DFT results

With DFT (PBEsol), we obtain for CaPd2Al3 in P6/mmm (r2SCAN structure) a mean Fermi velocity of 6.26 ×10⁵ m/s.
With PBE0-D3(BJ)//ωB97X-D3(BJ), we obtain for the formation of MoH(OH)Cl4 from MoCl4 and H2O by gas-phase oxidative addition (remark: the same calculation in ωB97M-V missed its lab check on activation energies) an activation enthalpy at 298 K (from separated reactants, triplet path) of 272.7 kJ/mol.
Calculations on H2 adsorbed on a full inhibitor layer of butanethiol (bound by BuSH + OH* → C4H9S* + H2O; 3.3 per nm²) on a-HfO2 with an OH site density of 6.7 sites/nm² (1.19 nm² cell) with ωB97M-V//r²SCAN+rVV10 (remark: r2SCAN+rVV10 missed its lab check on layers' densities and losses; one patch of a glass that a learned potential made) yield a molecular adsorption energy (negative if bound) of -0.05 eV.
With HISS, we obtain for a phosphorus-on-aluminum substitution in sapphire (Al2O3) (net spin 0 μB at charge +2 and 1 μB at charge +1) (remark: one charge is never the lowest (negative U); such values missed their lab check) a relaxation energy (charge +2, from the geometry of charge +1) of 3.14 eV, a Huang Rhys factor (charge +2, from the geometry of charge +1) of 49, an effective phonon energy (charge +2, along the +2/+1 configuration coordinate) of 61 meV, an effective phonon energy (charge +1, along the +2/+1 configuration coordinate) of 44 meV and an emission width at 0 K (hole capture at charge +1) of 0.79 eV.
With r²SCAN + T-matrix and Boltzmann transport, we obtain for a magnesium-on-indium substitution in ZnInGaO4 in R3m (ordered model, charge -1, no free-carrier scattering, 1e20 defects/cm³, averaged over directions) (remark: this method missed its lab check on dopants that give free carriers; the defect's scattering is probably a little low; the real, disordered material conducts heat much less well) a lattice thermal conductivity at 300 K (free paths limited by boundaries to 20 nm) of 5.33 W/(m K), a lattice thermal conductivity at 300 K (free paths limited by boundaries to 100 nm) of 9.44 W/(m K) and a lattice thermal conductivity at 300 K (free paths limited by boundaries to 1000 nm) of 16.0 W/(m K).
Calculations on the aqueous conversion of [VO2(C2H4O2)(H2O)3]⁺ (distorted octahedral, singlet, ligand bound by 1 carboxyl O, protonated at carboxyl O) to [VO2(C2H4O2)(H2O)2]⁺ (trigonal bipyramidal, singlet, ligand bound by 1 carboxyl O, protonated at carboxyl O) (balanced by liquid water; ligand, in any protonation state: acetate) with r²SCAN-D4/SMD//B3LYP-D4 with no outer waters (remark: not checked against measurements) yield a standard Gibbs energy change at 25 °C of 7.7 kJ/mol.
With rev-vdW-DF2, we obtain for the S penetration TS at RuAl(100) (Al-terminated) (1.4 S atoms/nm², between its most stable site on the surface and that up to 2.15 Å deep) (remark: the saddle leads to a state with a displaced host atom) a height of S above the clean surface's top atoms of -0.77 Å, a distance from S to the nearest Ru of 2.17 Å, a distance from S to the nearest Al of 2.45 Å and a Bader charge of S of -0.88 e.
With RPBE at r²SCAN's lattice, we obtain for Cl on C's site next to interstitial N in 4H-SiC in P63mc (4H polytype, charge 0, Cs symmetry, local vibrational mode: the only one found about its light atoms) a harmonic wavenumber of 1137 cm-1.
With PBEsol with a finer k-mesh on r²SCAN+rVV10 geometries, we obtain for the short-circuited TiC(111)/wz-GaN(0001)/TiC(111) heterostructure with each electrode terminated by its Ti plane (8 cation planes thick, rock-salt TiC strained to fit the film, abrupt single-domain model) (remark: the same calculation in r2SCAN+rVV10 missed its lab check; a band edge is near the Fermi level in r2SCAN+rVV10, so carriers may spill into the film; includes any change in the interface's bonding) a change in the electron barrier on polarization switching (pointing away from the electrode minus toward it) of -0.79 eV.
With scalar-relativistic r²SCAN, we obtain for a neutral Ti atom interacting with a neutral Xe atom in vacuum (lowest electronic state found, classical scattering by the repulsive part of the potential, by centre-of-mass energy) (remark: not checked against measurements) a momentum-transfer cross section (at 100 eV) of 4.98 Å², a momentum-transfer cross section (at 300 eV) of 2.97 Å², a momentum-transfer cross section (at 1000 eV) of 1.49 Å² and a momentum-transfer cross section (at 3000 eV) of 0.762 Å².
With ωB97M-V/C-PCM//B3LYP-D4, we obtain for the cleavage of the Si-N bond in Si(NHSiH3)2(NH2)-NHSiH3 (a Si3N4 model cluster) by aqueous F⁻ (3 further explicit waters, etchant at 1 mol/L, associative path) (remark: this method missed its lab check) a Gibbs energy of the reactant complex relative to the separated reactants (25 °C) of 25.5 kJ/mol, a Gibbs energy of the first transition state relative to the separated reactants (Si-F forms, 25 °C) of 55.5 kJ/mol, a Gibbs energy of the first intermediate relative to the separated reactants (adduct, 25 °C) of 41.9 kJ/mol, a Gibbs energy of the second transition state relative to the separated reactants (H transfer, 25 °C) of 74.5 kJ/mol, a Gibbs energy of the second intermediate relative to the separated reactants (adduct, 25 °C) of 70.8 kJ/mol and a Gibbs energy of the third transition state relative to the separated reactants (Si-N breaks, 25 °C) of 80.3 kJ/mol.
With r²SCAN + T-matrix and Boltzmann transport, we obtain for interstitial Si in C in Fd-3m (neutral, 2 unpaired electrons) (remark: this method missed its lab check; leaves out scattering by the defect's spin or reorientation) a threshold defect concentration (lowering the lattice thermal conductivity at 300 K by 10%) of 1.1e+18 cm⁻³ and a threshold defect concentration (lowering the lattice thermal conductivity at 300 K by 50%) of 1.6e+19 cm⁻³.
Calculations on an interstitial hydrogen atom in α-SnO (charge +1) with DFT (r2SCAN) (remark: such values missed their lab check, which had only other elements) yield an initial-state Sn 3d binding-energy shift from the perfect crystal (mean over 3 atoms 2.5 Å from the defect's centre) of 0.19 eV, an initial-state Sn 3d binding-energy shift from the perfect crystal (one atom 2.6 Å from the defect's centre) of 0.30 eV, an initial-state Sn 3d binding-energy shift from the perfect crystal (mean over 2 atoms 3.3 Å from the defect's centre) of 0.17 eV, an initial-state Sn 3d binding-energy shift from the perfect crystal (one atom 3.8 Å from the defect's centre) of 0.11 eV and an initial-state Sn 3d binding-energy shift from the perfect crystal (one atom 4.1 Å from the defect's centre) of 0.41 eV.
Calculations on a single F-for-O substitution in an amorphous oxide with cation composition In:Ga:Zn = 3:2:1 (at an O site originally bonded to In at 2.08 Å, In at 2.13 Å, In at 2.27 Å, Fermi level at the conduction band minimum, against ½F2 and ½O2) with DD-PBE0 (remark: a learned potential made the glass; not checked against measurements; one site in one model) yield a formation energy (charge +1) of -0.97 eV and a formation energy (charge -1) of -0.77 eV.
Calculations on the reaction B-O + NH3 → B-NH2 + H-O of one molecule with one B-O bond in borosilicate glass with four B to 15 Si (modelled as Si30B8O72) (at one 1.36 Å bond picked as typical, with the attacked B bonded to 3 O, and the leaving O to 1 B and 1 Si at an angle of 143° to the bond) with PBE0-D3(BJ) on r²SCAN+rVV10 geometries (remark: the same calculation in r2SCAN+rVV10 missed its lab check on reaction energies; the glass is a bond-switching model) yield a reaction energy (from the free gas and the empty glass, negative if favourable) of 0.25 eV.
Calculations on interstitial Ni in wurtzite GaN in P63mc (charge +1, spin 1/2, about Cs symmetry, nucleus: Ga with 4 N at 1.90 to 2.10 Å and 1 Ni at 2.31 Å, 2.31 Å from the atom with the most spin, mean of 2 alike) with hybrid DFT (HSE06) (remark: the isotropic part lacks core polarization) yield a principal ⁶⁹Ga hyperfine value (smallest in size) of -28.0 MHz, a principal ⁶⁹Ga hyperfine value (middle in size) of -35.9 MHz and a principal ⁶⁹Ga hyperfine value (largest in size) of -37.8 MHz.
Calculations on a shorted capacitor of tetragonal (P4mm) BaTiO3 (001) between SrO-ended SrRuO3(001) electrodes (17 cation planes thick, ending in TiO2, cubic perovskite SrRuO3 strained to fit the film, abrupt single-domain model, with Zr in place of all the outermost cations at its top interface, polarized toward the top interface) with TASK on r²SCAN+rVV10 geometries (remark: not checked against measurements) yield a shift of the top interface's electron barrier from the stoichiometric interface's of 0.32 eV.
Calculations on one impact of a neutral 14.3 eV Xe atom on clean (111) surface of platinum (incident at 45° from the normal, on a line that passes 1.40 Å from Pt at the top and 1.12 Å from Pt at the top, slab at 0 K, depths below the host's highest atom, negative above it) with r²SCAN molecular dynamics (remark: one trajectory, not a mean) yield a kinetic energy of the slab (at 313.9 fs) of 2.69 eV.
With RPBE//r²SCAN+rVV10, we obtain for the reaction HF(g) → F(surface) + 1/2 H2(g) on bare W(110) following fluorine adsorption, 28.3 × 10¹⁴ cm⁻² F added (0.85 nm² cell) (remark: r2SCAN+rVV10 missed its lab check; a rebuilt layer, which a real surface needn't reach) a mean reaction energy (from zero up to this coverage) of -0.50 eV.
Calculations on Pb solute atom at an Nb lattice site, coherent TB on (112), in Nb in Im-3m (after sliding sideways from the ideal structure) with PBEsol on r²SCAN geometries (remark: not checked against measurements; the reference site may not be converged) yield a segregation energy (on the site nearest the fault plane, negative if bound) of -0.040 eV.
With B2GP-PLYP-D3(BJ)//ωB97X-D3(BJ), we obtain for gaseous SrI (name: strontium monoiodide) (remark: not checked against measurements; the neutral has a lower form; probably a little low, as the bonds to iodine come out too short) a vertical electron affinity of 1.12 eV.
With RPBE//rev-vdW-DF2, we obtain for atomic Mo adsorbed on Si-terminated hexagonal MoSi2(10-11) (remark: the same calculation in rev-vdW-DF2 missed its lab check) a formation energy (against Mo(s)) of 0.94 eV.
Calculations on the gas-phase fragmentation of GeHF⁺ to H⁺ and neutral GeF with ωB97M-V//ωB97X-D3(BJ) (remark: not checked against measurements) yield a dissociation energy at 0 K of 6.52 eV.
Calculations on gaseous PtO(OH)2⁺ (cation of: dihydroxooxoplatinum) with ωB97M-V//ωB97X-D3(BJ) yield a ground-state spin multiplicity of 2.
Calculations on an O atom (bonded to 4 Zn; 3.96 Å from the defect) at interstitial H (charge -1; as a hydroxyl; nearest metals Zn at 2.4 Å, Zn at 2.6 Å, Zn at 2.7 Å, Zn at 2.7 Å and Zn at 2.9 Å) in amorphous indium zinc oxide with an atomic In:Zn ratio of 1:1 with LAK on r²SCAN geometries (remark: such values missed their lab check; a learned potential made the glass; it may ionize in a larger cell; metals trap two of the electrons, and in HSE06 such forms are almost never as stable as charge +1; includes a lasting rearrangement of the glass) yield a quadrupole coupling C_Q of ¹⁷O of 0.61 MHz.
Calculations on a defect pair of an oxygen self-interstitial and an oxygen self-interstitial in quartz (SiO2) in P3221 (charge +1, spin 1/2, about C2 symmetry, nucleus: Si with 4 O at 1.59 to 1.64 Å, 2.83 Å from the atom with the most spin, mean of 2 alike) with r²SCAN on HSE06 geometries (remark: the isotropic part lacks core polarization) yield an isotropic ²⁹Si hyperfine coupling a of -0.78 MHz and an axial ²⁹Si hyperfine coupling b (A∥ = a + 2b) of -0.61 MHz.
Calculations on the reaction PH2* → PH* + H* (decomposition of an adsorbed fragment; the group's H moves to a surface Si atom that is two bonds from its site, and its P atom bonds to a surface Si atom that is two bonds from its site) at the two atoms of one dimer (Si-PH2 and Si-H) on otherwise clean Si(001)-2×1, with one P atom just under the site (2.36 nm² cell) with transition-state theory on r²SCAN+rVV10 (remark: this method missed its lab check on barriers; a bare dimer is flat rather than buckled in some state) yield a log10 of the rate constant of crossing the barrier in s⁻¹ (400 °C) of 8.1, a log10 of the rate constant of crossing the barrier in s⁻¹ (600 °C) of 9.1, a log10 of the rate constant of crossing the barrier in s⁻¹ (800 °C) of 9.8 and a log10 of the rate constant of crossing the barrier in s⁻¹ (1000 °C) of 10.2.
With r²SCAN+rVV10 on rescaled rev-vdW-DF2 geometries, we obtain for an interstitial H atom beneath the Al3Ti(110) surface with Al termination (1.4 H atoms/nm², most stable site up to 2.15 Å deep) (remark: the same calculation in rev-vdW-DF2 missed its lab check on pure metals) an absorption energy (H taken from gaseous ½ H2, negative if exothermic) of 0.12 eV and an energy relative to H on the surface of 0.29 eV.
Calculations on Mo(NH)(PF3)3 on β-Mo2N(001) with both Mo and N atoms in the terminating layer with rev-vdW-DF2 (remark: some starts fell apart, so it may be short-lived) yield a Mo-N bond length within the adsorbate of 2.17 Å.
Calculations on undoped tetragonal Hf0.5Zr0.5O2 (P42/nmc) with charge-uncompensated vacancies on 3.12% of O sites (clamped to the polar phase's (111) plane at 0% biaxial strain, in its own lowest orientation, one quasi-random Hf16Zr16O62 cell) with DFT (PBEsol) (remark: the same calculation in r2SCAN+rVV10 missed its lab check) yield a mean static permittivity (at fixed strain) of 64.3, a static permittivity normal to the film (at fixed strain, with its fourfold axis at about 55° to the film's normal) of 70.0, a lowest principal static permittivity (at fixed strain) of 19.2, a middle principal static permittivity (at fixed strain) of 75.1 and a highest principal static permittivity (at fixed strain) of 98.6.
Calculations on a single Ru adatom on Co(0001) with 0.25 ML Sn substituted into the top layer with transition-state theory on RPBE (remark: not checked against measurements; the added element's arrangement is assumed) yield a rate per path of hopping in the easiest direction (25 °C) of 5.0 s⁻¹, a rate per path of hopping in the easiest direction (100 °C) of 1100 s⁻¹, a rate per path of hopping in the easiest direction (250 °C) of 490000 s⁻¹ and a rate per path of hopping in the easiest direction (400 °C) of 1.4e+07 s⁻¹.
With DFT (r2SCAN), we obtain for a defect pair of an interstitial hydrogen atom and a carbon-on-nitrogen substitution in Si2N2O in Cmc21 (charge 0) a Bader charge of Si (mean over 3 atoms 2.0 Å from the defect's centre) of 3.06 e, a Bader charge of O (one atom 2.6 Å from the defect's centre) of -1.64 e, a Bader charge of O (one atom 2.7 Å from the defect's centre) of -1.64 e, a Bader charge of N (mean over 2 atoms 2.8 Å from the defect's centre) of -2.31 e, a Bader charge of N (one atom 2.9 Å from the defect's centre) of -2.31 e and a Bader charge of O (one atom 3.0 Å from the defect's centre) of -1.64 e.